Calculated properties

Formula; Symmetry; Functional; Volume per atom [Å³/atom]
N11 Si6 Y3; P4bm; GFN1-xTB (tight binding); 12.9